formula & case & method & remark & initial-state As 3d binding-energy shift from the perfect crystal (mean over 2 atoms 2.1 Å from the defect's centre) [eV] & initial-state As 3d binding-energy shift from the perfect crystal (mean over 2 atoms 3.5 Å from the defect's centre) [eV] & initial-state As 3d binding-energy shift from the perfect crystal (mean over 2 atoms 3.6 Å from the defect's centre) [eV] \\
\hline
zinc-blende GaAs & substitutional Mg on the Ga site adjacent to a Li interstitial, net charge 0 e & DFT (r2SCAN) & such values missed their lab check; one k-point can split like atoms by about 0.3 eV & -0.33 & -0.56 & 0.15 \\